Simulation summary

Q: What does MACE-MPA-0 (machine-learned potential) give for CoNi3Al4 in R3, #146?
A: The formation energy is -0.59 eV per atom.

Task: estimate the WC result for SnBi in R-3m, #166.
Answer: density of states within about 0.2 eV of the Fermi level 0.604 states/eV per atom and mean Fermi velocity 11.42 10⁵ m/s